Simulation summary

Crystal	Symmetry	experiment	Functional	Remark	Result
InSe on In2Se3-down	-	-	r2SCAN+rVV10 with HSE06 band edges	this method failed a lab check: barrier for holes	valence band offset ΔEv (positive if lower in InSe) 0.970 eV
Ti4O5(001) [I4/m] grown on BaSnO3(100) [Pm-3m]	-	-	r2SCAN+rVV10	this method failed a lab check: work of separation	interfacial work of separation 2.72 J m-2
HfS3(001) [P21/m] grown on Cu2O(110) [Pn-3m]	-	-	r2SCAN+rVV10	-	interfacial work of separation 0.838 J m-2; shortest interfacial contact distance 2.17 Å; interface dipole (ID) 0.894 eV
MgGeP2(001) [I-42d] grown on OsSb2(010) [Pnnm]	-	-	r2SCAN+rVV10	-	interfacial work of separation 1.61 J m-2; shortest interfacial contact distance 2.23 Å; interface dipole (ID) 0.251 eV
SrRuO3(100) [Pnma] grown on Au(110) [Fm-3m]	-	-	r2SCAN+rVV10	-	interfacial work of separation 1.34 J m-2; shortest interfacial contact distance 2.10 Å; Φ(SrRuO3) − Φ(Au) -0.226 eV
Li(110) [Im-3m] grown on MnIr(110) [P4/mmm], lattice match 2	-	-	r2SCAN+rVV10	-	interfacial work of separation 2.65 J m-2; shortest interfacial contact distance 2.56 Å; Φ(Li) − Φ(MnIr) -1.65 eV
RbDyO2(0001) [R-3m] on top of Al4C3(0001) [R-3m]	-	-	r2SCAN+rVV10 with HSE06 band edges	4f levels left out	valence band offset ΔEv (positive if lower in Al4C3) 1.64 eV; conduction band offset ΔEc (positive if lower in Al4C3) 4.54 eV
PbSe(110) [Fm-3m] on top of CaF2(110) [Fm-3m]	-	-	r2SCAN+rVV10 with HSE06 band edges	-	valence band offset ΔEv (positive if lower in CaF2) 5.13 eV; conduction band offset ΔEc (positive if lower in CaF2) -4.05 eV
Pd(110) [Fm-3m] grown on InPO4(112) [Cmcm]	-	-	r2SCAN+rVV10	-	shortest interfacial contact distance 2.08 Å; interface dipole (ID) -1.27 eV
P-3m1 HfSe2(0001) on Ibam SiS2(100)	-	-	r2SCAN+rVV10	-	interfacial work of separation 0.132 J m-2; shortest interfacial contact distance 3.55 Å; interface dipole (ID) 0.0839 eV
GaAs(110) [F-43m] on top of HfO2(110) [Pca21]	-	the interface of HfO2 with GaAs: valence band offset 2.1 eV (GaAs's edge is the higher, photoemission), conduction band offset 1.9 eV (in size)	r2SCAN+rVV10 with HSE06 band edges	-	valence band offset ΔEv (positive if lower in HfO2) 3.74 eV; conduction band offset ΔEc (positive if lower in HfO2) -0.994 eV
Er2CuAl3	R-3m, #166	-	r²SCAN	-	−ΔE for reaction with Mg(s) 0.00 eV per Mg atom; first-step magnesium uptake by weight of starting material 0.0 %
Rh2O3(100) [Pbcn] grown on Ga2O3(01-12) [R-3c]	-	-	r2SCAN+rVV10	-	interfacial work of separation 3.58 J m-2; shortest interfacial contact distance 1.95 Å; interface dipole (ID) -0.380 eV
VSi2 on InAlP2(001)	-	-	r2SCAN with HSE06 band edges	this method failed a lab check: a barrier's change between two contacts on one III–V crystal; this method failed a lab check: a barrier's change between two nitrides or other such compounds on Si or Ge	φBn 1.23 eV; φBp 1.00 eV
PtS2 monolayer/Nb(110) interface	-	-	r2SCAN+rVV10 with HSE06 band edges	the sheet didn't stay whole; this method failed a lab check: a barrier's change between two contacts, against spectra	φBn 1.99 eV; φBp 0.661 eV
Ag(110) [Fm-3m] grown on SrCaSi(001) [Pnma]	-	-	r2SCAN+rVV10	this method failed a lab check: work of separation	interfacial work of separation 1.59 J m-2
Ba2PbO4(001) [I4/mmm] on top of KHgF3(100) [Pm-3m], lattice match 2	-	-	r2SCAN+rVV10 with HSE06 band edges	-	valence band offset ΔEv (positive if lower in KHgF3) 1.20 eV; conduction band offset ΔEc (positive if lower in KHgF3) 1.44 eV
Sc/SiGe(110) stack	-	-	r²SCAN	-	interfacial energy -2.76 J m-2
Ge0.25Si0.75/Ge0.53125Si0.46875 heterojunction on Ge0.25Si0.75(001)	-	-	HSE06 + spin-orbit coupling	-	conduction band offset ΔEc (positive if lower in Ge0.25Si0.75) 0.144 eV; valence band offset ΔEv (positive if lower in Ge0.53125Si0.46875) -0.285 eV; theoretical bandgap of Ge0.25Si0.75 1.02 eV; theoretical bandgap of Ge0.53125Si0.46875 0.879 eV
Mg/InP(110) stack	-	-	r2SCAN with HSE06 band edges	this method failed a lab check: a barrier's change between two contacts on one III–V crystal; this method failed a lab check: a barrier's change between two nitrides or other such compounds on Si or Ge	φBn 0.0296 eV; φBp 1.31 eV
Pm-3m LuMg(111) on P63/mmc MoSe2(0001)	-	-	r2SCAN+rVV10	this method failed a lab check: work of separation	interfacial work of separation 1.24 J m-2
Al0.7Zr0.3O1.65 on a GaN substrate	-	-	r2SCAN with hybrid band edges	a learned potential made the glass; this method failed a lab check: barrier for electrons	conduction band offset ΔEc (positive if lower in GaN) 2.26 eV
MgRh2O4(100) [Fd-3m] grown on Ba2In2O5(100) [Ima2]	-	-	r2SCAN+rVV10	-	shortest interfacial contact distance 1.90 Å; interface dipole (ID) 0.750 eV
Nb0.8Si0.2O2.4 on a 4H-SiC substrate	-	-	r2SCAN with hybrid band edges	a learned potential made the glass; this method failed a lab check: barrier for electrons	conduction band offset ΔEc (positive if lower in 4H-SiC) -0.0660 eV